Au$_5$InGe (P4/mmm), substitutional tin impurity at the indium site, 1 in 4 | SG4 | electronic DOS in a window of about ±0.4 eV centered on the Fermi energy 0.330 states/eV per atom
TiCoGe (100) (Pnma), 6.1 Å film | r2SCAN+rVV10 | electronic DOS in a window of about ±0.2 eV centered on the Fermi energy 0.525 states/eV per atom
scheelite-type zirconium orthogermanate (101), 4.4 Å film | TASK | EA 2.52 eV
CoAuIn$_3$ (11$\bar{2}$0) (P3m1), 4.5 Å film | DFT (PBEsol) | electronic DOS in a window of about ±0.2 eV centered on the Fermi energy 0.805 states/eV per atom